DFT results

(001)-oriented GeSc$_5$Se$_5$ surface in #12, outermost layer a half-occupied layer of Se, subsurface ScSe by r2SCAN => work function 4.3 eV
BeHgSe$_2$ in #33, Hg monovacancy by HSE06 (remark: further charges may be stable) => trap level E$_t$ − E$_v$ (2+/0) 0.41 eV, trap depth E$_c$ − E$_t$ (2+/0) 1.51 eV, trap level E$_t$ − E$_v$ (0/2-) 0.62 eV, trap depth E$_c$ − E$_t$ (0/2-) 1.30 eV
(130)-oriented BaCuS$_2$ScSe surface in #63, outermost layer Cu, subsurface Ba, from the bulk band edges by r2SCAN => CBM depth below vacuum 2.8 eV
wurtz-stannite Cu$_2$HgS$_4$Si, N substitutional on S, Wyck. 2a, frac. coords. 0 0.36 0.09, most defect-favoring growth limit by r2SCAN with HSE06 band edges (remark: further charges may be stable) => defect formation energy ΔH$_D$,q (q = 0, E$_F$ = E$_V$) 2.80 eV, defect formation energy ΔH$_D$,q (q = -1, E$_F$ = E$_V$) 3.32 eV
polar orthorhombic HfO$_2$, Mn interstitial migration, neutral, unpaired electrons: 1 by HSE06 (remark: If the spin changes on the way, to 3 unpaired electrons, the barrier in r2SCAN could be as low as 1.61 eV; If the spin changes on the way, to 3 unpaired electrons, the barrier in HSE06 could be as low as 1.47 eV) => energy barrier for migration along [0 0 1] 2.28 eV
CaGaIrSr in #160 by r2SCAN+rVV10 => exfoliation energy 40.8 meV Å⁻², E$_{exfol}$/atom 160 meV/atom, monolayer DOS at E$_F$ 0.58 per eV per atom, vacuum level shift ΔE$_{vac}$ across the layer 0.26 eV, geometric thickness of one layer (without vdW radii) 3.76 angstrom
(10-11)-oriented CuIr$_2$Sc$_4$ surface in #166, outermost layer Sc, subsurface Ir, Sc and Cu by r2SCAN => specific surface energy 1.7 J m-2
face-centered cubic Pd, dilute-limit Ti incorporation by r2SCAN (remark: it replaces Pd) => dissolution energy from the elemental solute -3.12 eV, dissolution enthalpy under solute-saturated conditions 0.09 eV, volume difference relative to the pure host -1.3 Å³ per solute atom, solute magnetic moment -0.2 μB
YAg2 in I4/mmm, neutral Y vacancy, Y-rich by r2SCAN => formation energy E$_f$ 2.7 eV
CuMnO$_6$Te in #102 by r2SCAN => NN Mn–O separation 1.91 angstrom, NN Te–O separation 1.93 angstrom, NN Cu–O separation 2.00 angstrom
(110)-oriented GeKNaO$_3$ surface in #33, outermost layer Na, subsurface KO by r2SCAN => occupied surface-state energy referenced to the valence band top 0.59 eV, E$_{CBM}$ − E$_{SS}$ (lowest unoccupied surface state) 0.46 eV, mean in-plane tensile surface stress 0.0 N/m
HfO$_4$Si in #141, vacancy-P pair ($\mathrm{V_{Si}}$–$\mathrm{P_{Si}}$) by HSE06 (remark: P_Si–v_Si(-3) may not be converged; P_Si–v_Si(-5) has rearranged away from the named sites; P_Si–v_Si(-5) may not be converged; P_Si–v_Si can rearrange into a lower defect) => trap level E$_t$ − E$_v$ (3-/5-) 6.54 eV, trap depth E$_c$ − E$_t$ (3-/5-) 0.70 eV
La3BeAlS7 in P63, Li on Be's site by r2SCAN with HSE06 band edges => unpaired-spin count for q = +1 0.00, unpaired-spin count for q = 0 1, unpaired-spin count for q = -1 0.00
(100)-oriented A15 AuTa$_3$ surface, outermost layer a half-occupied layer of Ta, subsurface Ta$_2$Au by r2SCAN => mean in-plane tensile surface stress 2.7 N/m
(0001)-oriented Ir$_2$P$_2$Sr surface in #154, outermost layer a half-occupied layer of Ir, subsurface P, from the bulk band edges by HSE06 => CBM depth below vacuum 3.5 eV
BaMnSi in #129 by r2SCAN+rVV10 => formation energy per atom -0.4 eV per atom
Bi$_2$DyIO$_4$ in #123, Sn substitutional on Bi by r2SCAN with HSE06 band edges => unpaired-spin count for q = +1 0.00, unpaired-spin count for q = 0 1, unpaired-spin count for q = -1 0.00
(100)-oriented Bi$_{14}$Mo$_5$O$_{36}$ surface in #5, outermost layer O, subsurface BiO, from the bulk band edges by HSE06 => CBM depth below vacuum 3.5 eV
Cs2NaInF6 in Fm-3m, (111) surface, ending in half a plane of Na over CsF3, from the bulk band edges by HSE06 => CBM depth below vacuum 0.3 eV
(10-1)-oriented CsF$_4$V surface in #13, outermost layer 3 F, subsurface 2 V, from the bulk band edges by HSE06 => CBM depth below vacuum 3.7 eV
Ga$_4$Sb$_2$SeSn in #121, Sb antisite on the Se site, growth conditions giving the lowest defect formation energy by r2SCAN+rVV10 with HSE06 band edges => defect formation energy ΔH$_D$,q (q = 0, E$_F$ = E$_V$) 0.23 eV, defect formation energy ΔH$_D$,q (q = -1, E$_F$ = E$_V$) 0.25 eV
Pt$_2$RbS$_3$ in #166, Pt monovacancy, Wyckoff 9e, fractional coordinates (0.5, 0, 0), defect formation energy minimized over allowed chemical potentials by r2SCAN with HSE06 band edges (remark: further charges may be stable) => midgap formation energy 1.41 eV
(101)-oriented ordered Ba$_{1.5}$Ca$_{0.5}$Zn surface in #99, outermost layer Zn, subsurface Ba by r2SCAN => work function 2.8 eV
Co1 Na6 S4(10-10) in P6_3mc, outermost layer Na, subsurface 2 Na by r2SCAN => Δz of surface Na (positive away from the slab center) -0.24 angstrom
Al$_6$O$_{11}$Sr$_2$ in #58, Sr monovacancy, Wyckoff position 4g (0.04, 0.15, 0), chemical potential limit giving the lowest defect formation energy by r2SCAN with HSE06 band edges (remark: further charges may be stable) => defect formation energy ΔH$_D$,q (q = -1, E$_F$ = E$_V$) 4.94 eV, defect formation energy ΔH$_D$,q (q = -2, E$_F$ = E$_V$) 6.67 eV
(110)-oriented beta-GaLiO$_2$ surface, outermost layer LiO, subsurface Li, from the bulk band edges by HSE06 => CBM depth below vacuum 2.9 eV
(001)-oriented DyNiSb$_2$ surface in #129, outermost layer Dy, subsurface Sb and, on the other side, outermost layer 2 Sb, subsurface Dy by r2SCAN => mean surface energy γ 0.85 J m-2, tensile surface stress averaged over both faces and all in-plane directions 1.0 N/m
4H-CSi, Mg-Ge pair ($\mathrm{Mg_{Si}}$–$\mathrm{Ge_{Si}}$) by HSE06 (remark: shallow levels aren't counted) => maximum stable defect charge q 1 e, minimum stable defect charge q -2 e
(100)-oriented CrO$_4$Y surface in #141, outermost layer O, subsurface YCrO$_2$ by r2SCAN => mean in-plane tensile surface stress 1.3 N/m
diamond cubic Si in #227, Li-Pt pair ($\mathrm{Li_{i}}$–$\mathrm{Pt_{Si}}$) by HSE06 (remark: at or just beyond a band edge in HSE06) => trap level E$_t$ − E$_v$ (2+/+) 0.01 eV, trap depth E$_c$ − E$_t$ (2+/+) 1.13 eV
marrite (AgAsPbS$_3$), As monovacancy by r2SCAN with HSE06 band edges => trap level E$_t$ − E$_v$ (2+/+) 0.16 eV, trap depth E$_c$ − E$_t$ (2+/+) 1.93 eV, trap level E$_t$ − E$_v$ (+/-) 1.12 eV, trap depth E$_c$ − E$_t$ (+/-) 0.97 eV, trap level E$_t$ − E$_v$ (-/3-) 1.24 eV, trap depth E$_c$ − E$_t$ (-/3-) 0.85 eV
C24H18Cu2I2N4O3 in C2, Cu vacancy, in equilibrium with the phases into which the crystal would decompose by r2SCAN+rVV10 with HSE06 band edges (remark: further charges may be stable) => midgap formation energy 0.31 eV